DFT results

[r²SCAN+D4] ordered W0.5Mo0.5O3 [Pm, no. 6]: formation energy = -2.16 eV/atom
[rev-vdW-DF2] ZrBrClF [P21/m]: formation energy = -2.21 eV/atom
[DFT-LDA] ordered Ta0.5Nb0.5S2 [P-6m2, no. 187]: formation energy = -1.16 eV/atom
[r²SCAN] LiInI [I4/mmm, no. 139]: formation energy = -0.83 eV/atom
[r²SCAN] Zr3V3Ga8 [Immm, no. 71]: formation energy = -0.44 eV/atom
[r²SCAN] TiTcH [P4/mmm]: formation energy = -0.35 eV/atom
[r²SCAN] Na2PdF6 [P321, no. 150]: formation energy = -2.26 eV/atom
[r²SCAN] Ca2Lu5As5 [I4/mmm, no. 139]: formation energy = -1.38 eV/atom
[r²SCAN+rVV10] ThMg2C2 [P-3m1]: formation energy = -0.11 eV/atom
[r²SCAN+rVV10] ZnAl2Se4 [Fd-3m, no. 227]: formation energy = -0.95 eV/atom
[r²SCAN+rVV10] K2LiAs [Cmcm, no. 63]: formation energy = -0.59 eV/atom
[r²SCAN+rVV10] Rb2LiVO4 [Pc, no. 7]: formation energy = -2.44 eV/atom